First-principles data

AgRhS2 in P21/m was studied in r2SCAN, where its electron effective mass for density of states calculations equals 1.0 mₑ, its effective density of states in the conduction band at room temperature equals 2.5e+19 cm⁻³, its E_CB2 − E_CB1 equals 0.53 eV, its hole mass equals 1.4 mₑ, its hole DOS mass mdh equals 5.5 mₑ and its Nv at room temperature equals 3.2e+20 cm⁻³.

Within r2SCAN, Mg4NiAg3 in P4/mmm is found to have an absorptive part of the interband relative permittivity at 0.5 eV of 61, an absorptive part of the interband relative permittivity at 0.75 eV of 27, an absorptive part of the interband relative permittivity at 1 eV of 13, an absorptive part of the interband relative permittivity at 1.25 eV of 9.7, an absorptive part of the interband relative permittivity at 1.5 eV of 11 and an absorptive part of the interband relative permittivity at 2 eV of 16.